DFT results

At the LDA level, orthorhombic Pb₂ZrTiO₆ (Amm2) (+2% uniaxial strain along [100], other dimensions held) (remark: doubtful) shows a conduction-band effective mass of 0.46 m_0.

According to PET-OMat-S (machine-learned potential), monoclinic TaPtSe₄ (P2/m) (remark: doubtful: it includes the strain energy of another functional's geometry) has a formation energy of -0.46 eV per atom.

At the r2SCAN level, a sheet of BAs shows a conduction band minimum below the vacuum level of 4.11 eV.

At the PBE+U level, Bi4MnFe7O18 (P1) shows a calculated band gap on the k-point mesh, which may exceed the true gap (0 if below 0.1 eV) of 1.33 eV.

At the PBE level, tetragonal V₂OSeI₂ (P4mm) shows a formation energy of -0.93 eV per atom.

According to r2SCAN, Mo3Re (P4/mmm) has a lattice parameter along the a axis of 4.441 Å, a c-axis length of 3.136 Å, a density of 12.73 g/cm^3 and a mean nearest-neighbour distance of 2.718 Å.

At the SCAN level, Cs2RbBiF6 (Fm-3m) shows a conduction-band effective mass of 0.96 m_0.

At the PET-MAD-S 1.6 (machine-learned potential) level, CoAgZn2 (P4/mmm) (remark: without LO-TO splitting) shows a top zone-centre optical mode of 241 cm⁻¹.

At the PBE level, monoclinic La₂YLuO₆ (Pm) (-3.6% uniaxial strain along [010], other dimensions held) (remark: doubtful) shows a mh* (harmonic average over directions) of 1.148 m_0 and a strain energy of 13.21 meV atom⁻¹.

According to r2SCAN+rVV10, rock-salt GeS (Fm-3m) has a formation energy of -0.23 eV per atom. When GeS (Pnma) is measured, the formation enthalpy is -69 kJ/mol (298 K).

At the PET-OMAD-S (machine-learned potential) level, trigonal GeSi₅ (P3m1) (-1% uniaxial strain along [0001]) shows a volume per atom of 20.3 Å³/atom.

According to LDA, tetragonal Sr₂MnCoO₆ (P4/mmm) (-2.4% biaxial strain in the (100) plane) has a volume per atom of 10.2 Å³/atom.

At the SevenNet-0 (machine-learned potential) level, BeCdO2 (P3m1) shows a formation energy of -1.59 eV per atom.

At the r2SCAN level, rhombohedral Cu₃TeS₃Cl (R3m) (+1% biaxial strain in the (11-20) plane) shows a minimum optical phonon frequency ω_min at the Γ point (imaginary modes negative) of 60.78 cm⁻¹.

According to r2SCAN, orthorhombic MgCrPBr (Pmm2) has a total magnetic moment per atom of 1.00 μB per atom.

According to r2SCAN, tetragonal Ca₃Hf₃Si₂C₂ (P-4m2) has a density of 6.305 g/cm^3, a mean nearest-neighbour distance of 2.443 Å, a lattice parameter along the a axis of 4.590 Å, a c-axis length of 9.200 Å and an avg. NN distance at the Si site (12 neighbors) of 3.249 Å.

According to r2SCAN, trigonal SnSi₂CGe₂ (P3m1) (-1% uniaxial strain along [0001]) has a calculated band gap Eg of 0.00 eV.

According to PET-OMAD-S (machine-learned potential), InGaAl2N4 (P-42m) (+1% biaxial strain in the (001) plane, other dimensions held) has a strain energy of 2.806 meV atom⁻¹ and a mean in-plane normal stress in the tension-positive convention of 3.692 GPa.

At the HSE06 level, a two-dimensional structure of HfS₃ (+1.6% biaxial strain in its plane) shows an ionization potential of 6.56 eV.

At the LDA level, monoclinic Mn₂AlSb (P2₁) (+1.6% biaxial strain in the (100) plane) shows a D(E) averaged from about 0.2 eV below to about 0.2 eV above EF of 0.640 states/eV per atom, a spin polarization around the Fermi energy of -22.86 % and a maximum local spin moment of 2.685 μB.

At the PBEsol level, tetragonal ZrTi₃O₈ (P-4m2) (+1.5% uniaxial strain along [110], other dimensions held) shows a mean nearest-neighbour distance of 1.973 Å, a distance from zirconium to the closest atom in its first coordination shell of 2.022 Å and a longest Zr–X distance (X = first-shell neighbor) of 2.192 Å.

At the MACE-MPA-0 (machine-learned potential) level, Si2CO6 (C2) shows a Voigt–Reuss–Hill shear modulus of 68.38 GPa and a Young's modulus (Voigt–Reuss–Hill average) of 163.6 GPa.

According to r2SCAN, cubic MnTe (Fm-3m) (at 3 GPa) has a D(E) averaged from about 0.2 eV below to about 0.2 eV above EF of 0.346 states/eV per atom, a ⟨vF⟩ of 6.011 10⁵ m/s, a spin polarization around the Fermi energy of 20.56 % and a maximum local spin moment of 4.434 μB. As measured, MnTe (NiAs type, P63/mmc) at ambient pressure has an ordered moment of 5 μB (for Mn).

According to PBEsol, B1 MgSe (+1.2% biaxial strain in the (111) plane) (remark: without LO-TO splitting) has a top zone-centre optical mode of 181 cm⁻¹.